Within PBEsol, Mg2WB6 (space group P6/mmm) (+1% biaxial strain in the (0001) plane) is found to have a volume per atom of 9.3 A^3/atom.
Within PET-OMAD-S (machine-learned potential), RhPtCo3Al10 (space group Pm, #6) (biaxially strained by +1.5% in the (001) plane) is found to have a volume per atom of 15.8 A^3/atom.
RbCd2AsSe (space group I-4m2, #119) was studied in PBEsol, where its formation energy from the elements equals -0.39 eV per atom.
Cr3CN2 (space group P-3m1, #164) was studied in PW91, where its mean density of states in a window of roughly ±0.4 eV centred on EF equals 0.788 states/eV per atom, its spin polarization near the Fermi level equals 48.60 % and its largest local magnetic moment (spin contribution) equals 2.317 μ_B.
tantalum dioxyfluoride (space group P4/mmm, #123) (uniaxial strain ε = -3.6% along [001]) was studied in PBE, where its length of lattice vector a equals 3.893 Å, its cell parameter along the c axis equals 3.961 Å, its ρ equals 6.416 g cm⁻³, its avg. NN distance rNN equals 1.955 Å, its min. F–1NN distance equals 1.980 Å and its maximum first-shell F–neighbour separation r_max equals 1.980 Å.
Within r2SCAN, CaSrNF (space group R3m, #160) (biaxially strained by +0.5% in the (0001) plane) is found to have a volume per atom of 17.2 A^3/atom.
Within MACE-MPA-0 (machine-learned potential), Pt6CuAl (space group P4/mmm, #123) is found to have a volume per atom of 14.9 A^3/atom.
AuCdSb3 (space group I4mm, #107) was studied in PET-OMat-S (machine-learned potential) (remark: doubtful: it includes the strain energy of another functional's geometry), where its formation energy from the elements equals 0.09 eV per atom.
Within PW91, LiAgTaNbO6 (space group R3, #146) (remark: doubtful: it includes the strain energy of another functional's geometry) is found to have a formation energy from the elements of -2.33 eV per atom.
Within r2SCAN, Ag2SeS (space group R-3m, #166) is found to have a mean density of states in a window of roughly ±0.2 eV centred on EF of 0.495 states/eV per atom and a mean magnitude of the group velocity on the Fermi surface of 7.189 10⁵ m/s.
CuAu-ordered InGaSb2 (+2.4% strain along [100], no Poisson relaxation) was studied in MACE-MPA-0 (machine-learned potential) (remark: without LO-TO splitting), where its ω_max(Γ) equals 188 cm-1.
Ga5AlSb6 (space group C222, #21) (biaxially strained by -4.5% in the (001) plane) was studied in PBE, where its maximum first-shell Al–neighbour separation r_max equals 2.653 Å and its out-of-plane strain normal to (001) equals 3.762 %.
Within PBEsol, L12 Ni3Pt (space group Pm-3m, #221) is found to have a bulk modulus K of 238 GPa.
CaHfAu10 (space group P6/mmm) (on the lattice of CaHfPd10) was studied in PBEsol, where its calculated band-gap energy equals 0.00 eV.
TaV2MoSe6 (space group R3, #146) (biaxially strained by +2.25% in the (0001) plane) was studied in revTPSS (remark: doubtful), where its largest local magnetic moment (spin contribution) equals 2.058 μ_B.
PbCaTiSnO6 (space group F-43m, #216) was studied in PBEsol, where its ρ equals 6.781 g cm⁻³, its avg. NN distance rNN equals 2.118 Å, its length of lattice vector a equals 7.934 Å and its mean distance between the titanium site and the 6 closest atoms equals 1.933 Å.
Within PBE+U, EuCu4Ga2 (space group I4/mcm, #140) is found to have a volume per atom of 16.6 A^3/atom.
In4Sb3N (space group P-43m, #215) was studied in PBE, where its formation energy from the elements equals 0.12 eV per atom.
Within PBE+D3, cadmium metastannate (space group R32, #155) (remark: doubtful) is found to have a directionally averaged hole effective mass (harmonic mean) of 1.736 m_e.
Within PBE+D3, In4As3Sb (space group Pc) (remark: doubtful: it includes the strain energy of another functional's geometry) is found to have a formation energy from the elements of -0.18 eV per atom.
Within PBE, In8Te2Se3S3 (space group P3m1, #156) (remark: doubtful: it includes the strain energy of another functional's geometry) is found to have a formation energy from the elements of -0.43 eV per atom.
Within r2SCAN, Sn3S4Se2 (space group P-3m1, #164) (P-3m1 ordering, 17% unlike pairs) is found to have a calculated minimum direct energy gap of 1.244 eV.
molybdenum mononitride (space group P-62m, #189) was studied in PBEsol, where its ρ equals 8.610 g cm⁻³, its avg. NN distance rNN equals 2.022 Å, its length of lattice vector a equals 5.101 Å, its cell parameter along the c axis equals 2.823 Å and its d_avg (Mo site to first-shell neighbours) equals 2.091 Å. As measured, MoN (hexagonal) has a density of 9.18 g/cm³ (theoretical (full) density).
HfZr4CN4 (space group R3m, #160) was studied in PBE, where its length of lattice vector a equals 3.262 Å, its cell parameter along the c axis equals 39.87 Å, its ρ equals 8.292 g cm⁻³, its avg. NN distance rNN equals 2.285 Å, its min. Hf–1NN distance equals 2.260 Å and its maximum first-shell Hf–neighbour separation r_max equals 2.263 Å.